Simulation summary

Formula & Symmetry & Case & Method & Remark & Result \\
\hline
polar o-Hf$_{0.5}$Zr$_{0.5}$O$_{2}$ with 12.5% of the cations replaced by Gd and 3.12% of the O sites left vacant as compensation & - & Hf$_{14}$Zr$_{14}$Gd$_{4}$O$_{62}$ SQS (one configuration), (001) film, in-plane strain +2% biaxial, single domain, long axis labelled 1, polarization axis labelled 3 with its sense taken from the fluorite parent & LDA & not checked against measurements & elastic constant C44 73 GPa; elastic constant C55 57 GPa; elastic constant C66 90 GPa \\
reaction Si(CH3)(OC(CH3)(CHC(CH3)(O)))* → acac* + SiCH3* on Mo(110) & - & acac: acetylacetonate & RPBE//rev-vdW-DF2 & - & activation barrier from the adsorbed reactant 0.01 eV \\
bare W(110) slab & - & Mo(CO)6 adsorbed on a full inhibitor layer of 1,3-dimethylimidazol-2-ylidene (bound by IMe → C5H7N2* + ½ H2; 3.4 per nm²), lateral cell area 1.48 nm², under 10 Pa of gas & transition-state theory on optB88-vdW//r2SCAN+rVV10 & not checked against measurements; with estimated vibrations & log10 of the equilibrium fractional coverage by the intact molecule, ignoring reactions (250 °C) -6.7 \\
aqueous-phase H$_{2}$SO$_{5}$ oxidation of the Si(SiH$_{3}$)F$_{2}$-SiH$_{3}$ cluster model of Si at its Si-Si bond & - & extra explicit H2O: 3, etchant: 1 M and preassociated, oxidation: multistep & ωB97M-V/C-PCM//B3LYP-D4 & this method missed its lab check; the change with temperature is unreliable & log10 of the Eyring rate per bond in s⁻¹ (80 °C, 1 mol/L of preassociated etchant) -2.9; log10 of the Eyring rate per bond in s⁻¹ (130 °C, 1 mol/L of preassociated etchant) -2.2 \\
amorphous In-Ga oxide (In:Ga = 3:1) & - & O atom (bonded to 2 In and 1 Ga; 3.24 Å from the defect) at an O vacancy (charge +2; the missing O was bonded to 3 In; nearest metals In at 2.3 Å, In at 2.5 Å, In at 2.6 Å, In at 2.6 Å and Ga at 3.5 Å) & r2SCAN & not checked against measurements; a learned potential made the glass; without the cell's charged background, about 0.2 eV higher per unit of positive charge; with the core hole its sign may differ & initial-state O 1s binding-energy shift (relative to its element's mean in the defect-free film) -0.06 eV; initial-state O 1s binding-energy shift (relative to the same atom without the defect) 0.29 eV \\
electron-impact cracking of SiF(OH)$_{2}$ gas to Si(OH)$_{2}$⁺ + F + 2e⁻ & - & - & B2GP-PLYP-D3(BJ)//ωB97X-D3(BJ) & not checked against measurements & thermochemical threshold energy at 0 K 13.55 eV \\
adsorbate-free Si(001)-(2x1) & - & band of the twist of SiH2 bonded to C and Ge (mixed with the rock of CH3 bonded to Si; one mode per cell) at the reacting site after the step SiH3CH3(g) → SiH2CH3* + H* (at neighbouring atoms of two dimers in one row (bare Ge and bare Ge)), supercell cross-section 2.4 nm² & rev-vdW-DF2 & not checked against measurements; the product may have lower forms & infrared intensity (per cell, field normal to the surface) 0.0 km/mol \\
atomic Ti adsorbate on the Al$_{3}$Ti(110) surface with Al termination & - & - & optB88-vdW//rev-vdW-DF2 & the same calculation in rev-vdW-DF2 missed its lab check & formation energy (against Ti(s)) 0.79 eV \\
indium zinc oxide (amorphous, 2 In per 1 Zn) & - & O atom (bonded to 3 In and 1 Zn; to 2 In and 1 Zn without the defect; 2.87 Å from the defect) at an O vacancy (charge +2; the missing O was bonded to 3 In and 1 Zn; nearest metals Zn at 1.9 Å, In at 2.1 Å, In at 2.4 Å, In at 2.9 Å and In at 3.3 Å) & r2SCAN & not checked against measurements; a learned potential made the glass; includes a lasting rearrangement of the glass; without the cell's charged background, about 0.2 eV higher per unit of positive charge; with the core hole its sign may differ & initial-state O 1s binding-energy shift (relative to its element's mean in the defect-free film) 0.37 eV; initial-state O 1s binding-energy shift (relative to the same atom without the defect) 0.30 eV \\
pristine β-Si$_{3}$N$_{4}$(0001) & - & band of the antisymmetric deformation of CH3 bonded to N (the lower in wavenumber of 2 such; one mode per cell) at the reacting site after the step Hf(NEtMe)4 → Hf(NEtMe)3* + NEtMe*, supercell cross-section 1.5 nm² & r2SCAN+rVV10 & not checked against measurements; the product may have lower forms & infrared intensity (per cell, field normal to the surface) 1.0 km/mol \\
short-circuited Ru(0001)/Pca2_1-Hf$_{0.5}$Zr$_{0.5}$O$_{2}$(111)/Ru(0001) heterostructure & - & 6 cation planes thick, ordered alloy, hcp Ru strained to fit the film, abrupt single-domain model, polarization counted from cubic fluorite, with Ta in place of all the outermost cations and 1/2 O added for each outermost cation at its top interface, polarized away from the top interface & HSE06 band edges on the r2SCAN+rVV10 line-up & this method missed its lab check & electron barrier (interface that the polarization points away from) 1.62 eV; electron barrier (interface that the polarization points toward) 2.49 eV; hole barrier (interface that the polarization points away from) 4.14 eV; hole barrier (interface that the polarization points toward) 3.27 eV \\
amorphous InGaZnO$_{4}$ cooled from the melt at 270 K/ps & - & Zn atom (bonded to 6 O; 3.37 Å from the defect) at interstitial H (charge +1; as a hydroxyl; nearest metals Ga at 2.4 Å, Zn at 2.5 Å, Zn at 2.6 Å, In at 2.9 Å and Zn at 2.9 Å) & r2SCAN & such values missed their lab check; a learned potential made the glass; includes a lasting rearrangement of the glass & quadrupole coupling C_Q of ⁶⁷Zn -11.9 MHz; field-gradient asymmetry η 0.70 \\
alpha-quartz SiO$_{2}$ & - & As atom occupying an O lattice site & DD-RSH-CAM & a charge may not be stable; the host's gap may be too wide; this method missed its lab check & transition level above valence band (+2/+1) 4.26 eV; transition level below conduction band (+2/+1) 6.66 eV; transition level above valence band (+1/0) 4.49 eV; transition level below conduction band (+1/0) 6.43 eV \\
TaCoB$_{2}$ & Pnma & r2SCAN-optimized geometry with lattice parameters b < a < c & r2SCAN & - & mean Fermi velocity 2.37 ×10⁵ m/s \\
wurtzite GaN with Er on 50% of the cation sites & - & stress-free, one quasi-random Ga24Er24N48 cell & r2SCAN+rVV10 & not checked against measurements & lattice constant a 3.523 Å; lattice constant c 5.228 Å \\
aqueous cleavage of the Si-Si bond of SiH3-SiH3 (a cluster model of silicon) by HF2⁻ with NH4⁺ & - & associative route in 1 M pre-associated etchant with 3 extra explicit solvent waters & PBE0-D3(BJ)/SMD//B3LYP-D4 & this method missed its lab check & Gibbs energy barrier at 25 °C (largest rise from the reactants or any minimum reached first) 104.6 kJ/mol; log10 of the Eyring rate per bond in s⁻¹ (25 °C, 1 mol/L of preassociated etchant) -5.5 \\